Computed values

SnGe3Te4(0 1 0) surface (space group Pmn21), terminated by 2 Ge, with SnTe4 beneath, from the bulk band edges
functional: HSE06
CBM depth below vacuum: 3.6 eV

Sn3Ag2Se4(1 1 0) surface (space group C2/m), Sn-terminated, with AgSe beneath, from the bulk band edges
functional: r2SCAN+rVV10
CBM depth below vacuum: 4.3 eV

Sr3(AsO4)2 (strontium orthoarsenate) (space group R-3m), (10-11)-oriented surface, terminated by half a layer of Sr, with Sr and O beneath, from the bulk band edges
functional: HSE06
CBM depth below vacuum: -0.1 eV

KAu(SO4)2 (space group C2/c), (100) surface, ending in O over S, O and O, from the bulk band edges
functional: HSE06
CBM depth below vacuum: 7.1 eV

V2MgAg2BaO8(10-10) surface (space group P-3), terminated by AgO (out of AgVO2), with VO (out of AgVO2) and O beneath, from the bulk band edges
functional: HSE06
CBM depth below vacuum: 2.9 eV

Y3TaO7 (space group Cmcm), (110) surface, ending in half a plane of O over 3 O, from the bulk band edges
functional: HSE06
CBM depth below vacuum: 2.6 eV

WNiLaNaO6(1 0 0) surface (space group P21/m), terminated by 2 O, with O and Na beneath, from the bulk band edges
functional: HSE06
CBM depth below vacuum: 2.6 eV

Ca4PNSe(1 1 0) surface (space group Cmcm), terminated by half a layer of Ca, with Ca beneath, from the bulk band edges
functional: HSE06
CBM depth below vacuum: 0.7 eV

AlGaO3(0001) surface (space group R32), Ga-terminated, with 3 O beneath, from the bulk band edges
functional: r2SCAN
CBM depth below vacuum: 2.0 eV

olivine-type Mg2SiSe4(1 2 1) surface, Se-terminated, with 2 Se beneath, from the bulk band edges
functional: HSE06
CBM depth below vacuum: 3.6 eV

Mg(ClO4)2·2H2O(0 0 1) surface (space group C2/m), O-terminated, with Cl beneath, from the bulk band edges
functional: HSE06
CBM depth below vacuum: 2.5 eV

TeSO5(0 0 1) surface (space group P-1), terminated by O (out of SO), with O, O, S (out of SO) and O beneath, from the bulk band edges
functional: HSE06
CBM depth below vacuum: 4.7 eV

CaMg2N2 (space group P-3m1), (0001) surface, ending in Mg over N, from the bulk band edges
functional: HSE06
CBM depth below vacuum: 0.2 eV

Y5La11O24(0 1 1) surface (space group C2), terminated by 3 O, with 3 O and 6 O beneath, from the bulk band edges
functional: HSE06
CBM depth below vacuum: 1.4 eV

LuPS4 (space group P21/c), (010) surface, ending in half a plane of S over half a plane of S, Lu, PS, 2 S, PS, Lu, 2 S, 2 S and Lu, from the bulk band edges
functional: r2SCAN+rVV10
CBM depth below vacuum: 4.4 eV

Ba2H3I(10-10) surface (space group P-3m1), terminated by half a layer of HI, with BaH beneath, from the bulk band edges
functional: HSE06
CBM depth below vacuum: 1.8 eV

WSc2Ba3O9(01-11) surface (space group P-3m1), Sc2WO6-terminated, with O beneath, from the bulk band edges
functional: r2SCAN
CBM depth below vacuum: 3.1 eV

PtAsP(1 1 0) surface (space group P213), As-terminated, with Pt2AsP beneath, from the bulk band edges
functional: HSE06
CBM depth below vacuum: 4.2 eV

zinc-blende GeSi(1 1 1) surface, Si-terminated, with Ge beneath, from the bulk band edges
functional: r2SCAN
CBM depth below vacuum: 4.3 eV

cinnabar (mercuric sulfide) (space group P3221), (10-12)-oriented surface, S-terminated, with Hg beneath, from the bulk band edges
functional: r2SCAN+rVV10
CBM depth below vacuum: 4.5 eV

K3As (potassium arsenide) (space group P63/mmc), (0001)-oriented surface, K-terminated, with KAs beneath, from the bulk band edges
functional: r2SCAN+rVV10
CBM depth below vacuum: 1.8 eV

UPb2TeO8(0 1 0) surface (space group P21/c), O-terminated, with Pb beneath, from the bulk band edges
functional: HSE06
CBM depth below vacuum: 3.6 eV

NdP5(1 1 0) surface (space group P21/m), terminated by half a layer of P, with P and P beneath, from the bulk band edges
functional: HSE06
remark: 4f levels left out
CBM depth below vacuum: 4.6 eV

BaP4Te2(1 0 0) surface (space group Pnma), Te-terminated, with Ba beneath, from the bulk band edges
functional: HSE06
CBM depth below vacuum: 3.3 eV